Computed values

r2SCAN+rVV10 run on unsupported 6-cation-layer (010) slab cleaved from ferroelectric o-HfO2 (Pca21), polar axis c, 2×1 cell, bare, doped with 2 Gd for Hf and 1 O vacancy per 53 Å² cell, dopants in the outermost cation layer at the face with the higher vacuum level before doping (remark: not checked against measurements) finished: mean CN_eff(Gd) = 5.0, ⟨d_bond⟩ of Gd = 2.228 Å, average Bader effective charge of Gd = 2.06 e, smallest gadolinium–gadolinium spacing = 3.55 Å, closest Gd-to-O-vacancy distance = 2.05 Å, avg. bond-vector change (far from dopants) = 0.01 Å
r2SCAN+rVV10 run on unsupported 6-cation-layer (001) slab cleaved from ferroelectric o-ZrO2 (Pca21), polar axis along c, 1×2 supercell (53 Å²) with 2 OH⁻ adsorbed on the positive surface and 2 H⁺ on the negative surface, 2 Gd substituting for Zr and 1 oxygen vacancy, dopants in the outermost cation layer of the positive polar surface (remark: not checked against measurements; includes a lasting rearrangement of the host) finished: mean CN_eff(Gd) = 5.9, ⟨d_bond⟩ of Gd = 2.325 Å, average Bader effective charge of Gd = 2.15 e, smallest gadolinium–gadolinium spacing = 3.70 Å, closest Gd-to-O-vacancy distance = 2.45 Å, avg. bond-vector change (far from dopants) = 0.02 Å